Computed values

## orthorhombic PuAg2S3 (#71)
DFT-r2SCAN results
volume magnetization μ0M: 0.38 T
spin polarization of the density of states at the Fermi level: 61 %

## orthorhombic AgMg3Sc2 (#25)
DFT-r2SCAN results
volume magnetization μ0M: 0.072 T
spin polarization of the density of states at the Fermi level: 23 %